DFT results

AlScN$_{2}$ [Pmc2$_{1}$], (110)-oriented surface by DFT-r2SCAN → ionisation energy 4.43 eV
MoSBr [F$\bar{4}$3m], (100)-oriented surface by DFT-r2SCAN → ionisation energy 5.13 eV
PrOS [Cmce], (100)-oriented surface by DFT-r2SCAN (remark: 4f levels left out) → ionisation energy 5.56 eV
Pb$_{2}$Cu$_{2}$Ca$_{3}$As$_{4}$ [P$\bar{3}$m1], (0001)-oriented surface by DFT-r2SCAN → ionisation energy 2.89 eV
SnIn$_{6}$Br$_{8}$ [R$\bar{3}$], (0001)-oriented surface by r2SCAN+rVV10 → ionisation energy 5.51 eV
Tl4Mg3F10 [I4/mmm], (001) surface by DFT-r2SCAN → ionisation energy 5.88 eV
Ti$_{4}$CaN$_{6}$ [Cmcm], (130)-oriented surface by DFT-r2SCAN → ionisation energy 4.27 eV
ZnCu$_{2}$SiSe$_{2}$S$_{2}$ [Pmn2$_{1}$], (010)-oriented surface by DFT-r2SCAN → ionisation energy 5.05 eV
WZ indium arsenide, (10$\bar{1}$0)-oriented surface by r2SCAN+rVV10 → ionisation energy 5.10 eV; vs measured: InAs (F-43m): ionisation energy = 5.3 eV (photoemission threshold)
Hf$_{3}$CeO$_{8}$ [P$\bar{1}$], (11$\bar{2}$)-oriented surface by DFT-r2SCAN → ionisation energy 6.88 eV
CrSr$_{3}$N$_{3}$ [P6$_{3}$/m], (0001)-oriented surface, no spin by DFT-r2SCAN → ionisation energy 2.48 eV
Rb3Ca2F7 [P42/mnm], (001) surface by DFT-r2SCAN → ionisation energy 6.87 eV
CuAu-I ordered InGaAs2 [P-4m2], (112) surface by DFT-r2SCAN → ionisation energy 5.11 eV
AlGaZnS$_{4}$ [I$\bar{4}$], (100)-oriented surface by DFT-r2SCAN → ionisation energy 6.53 eV
Sr4HfO6 [R-3c], (11-20) surface by DFT-r2SCAN → ionisation energy 4.08 eV
VZn$_{2}$N$_{3}$ [Cmc2$_{1}$], (100)-oriented surface by DFT-r2SCAN → ionisation energy 5.43 eV